First-principles data

## V-doped rutile TiO2 (4 V on Ti sites and 1 Ti vacancy per 16 formula units), stress-free C2 cell, most stable atomic arrangement found, axes from the ideal rutile unit cell (a ≤ b)
PBEsol on r2SCAN+rVV10 geometries results
remark: not checked against measurements
average BEC of V along a: 5.97 e
⟨Z*bb⟩ of V: 5.97 e
mean Z*cc(V): 5.78 e
average BEC of Ti along a: 6.38 e
⟨Z*bb⟩ of Ti: 6.38 e
mean Z*cc(Ti): 7.39 e